When carbon dioxide (P2₁/c) is calculated with GGA-PBEsol, the directionally averaged hole effective mass (harmonic mean) is 1.735 m_0. We ran rev-vdW-DF2 on VW₃S₆Te₂ (Imm2) (remark: doubtful: it includes the strain energy of another functional's geometry) and found that its E_f is -0.77 eV atom⁻¹.